First-principles data

crystal & symmetry & theory & reflectance dip wavelength [nm] & reflectance R(λ_dip) [%] \\
\hline
orthorhombic Hf3MoZn2 & Cmmm & DFT (r2SCAN) & 630 & 48 \\
trigonal BiAlS2 & P3m1 & r2SCAN+rVV10 & 720 & 21 \\